Simulation summary

CCSD(T)-corrected RPA+rSE//r2SCAN+rVV10 run on RuCp2 adsorbed on bare α-quartz SiO2(0001), closed by siloxane bridges, undissociated, 0.70 molecules/nm² (remark: not checked against measurements; the cluster correction is less sure than usual) finished: E_ads (negative for stable adsorption) = -0.39 eV